Computed values

AlGaN2 (P3m1, no. 156), Ti replacing Al (site 3 of 3), dopant: Ti, 16.7% by r2SCAN+rVV10 (remark: doubtful: the moment doesn't fit the electron count, so bands are partly filled on this k-mesh) => net magnetic moment of the simulation cell (spin only) 0.654 μB, largest on-site spin moment 0.456 μB
(11-20)-oriented LaY surface (P-6m2, no. 187), film thickness 10.7 Å by PBE => work function Φ 2.87 eV
Cu3FeSb2 (P4mm, no. 99) by MACE-MPA-0 (machine-learned potential) => volume 16.0 Å^3/atom
BaSrZr2O6 (Cmcm) by r²SCAN => electron band mass 0.60 m₀
C15 CaPd2 (Fd-3m), neutral Pd vacancy, 24-atom cell by PBEsol => density of states within about 0.4 eV of the Fermi energy 0.493 states/eV per atom
Ta3NbC4 (Pm-3m, no. 221), vanadium replacing Nb, site fraction 1/4 by PBE => unit cell dimension a 4.461 angstrom, average of the 6 shortest interatomic distances from the doping site 2.189 angstrom, ΔV/V (per-atom volumes) -1.038 %
In4Te2SeS, nanosheet by LAK => CBM depth below vacuum 3.95 eV
CoPt3Cu2 (P3m1, no. 156), Ir replacing Pt (next to 3 Co and 9 Pt), dopant: Ir, 8.33% by optB88-vdW => density of states within about 0.4 eV of the Fermi energy 0.774 states/eV per atom, spin polarization near E_F -28.91 %, net magnetic moment of the simulation cell (spin only) 8.435 μB, largest on-site spin moment 1.808 μB
Si3CGe2 (Cm, no. 8), neutral Ge-on-C antisite, 30-atom supercell, referenced to the pure elements by PBE => formation energy E_f -0.13 eV
GeSiC2 (R3m, no. 160) by PBE => volume 11.9 Å^3/atom
NiAg (P-6m2), (11-20) surface, 5.5 Å film by PBE => density of states within about 0.2 eV of the Fermi energy 1.205 states/eV per atom, largest on-site spin moment 0.531 μB
(11-20)-oriented Mg4GaBi surface (R-3m, no. 166), film thickness 9.3 Å by PBE (remark: doubtful: it includes the strain energy of another functional's geometry) => surface energy per unit area 0.60 J m-2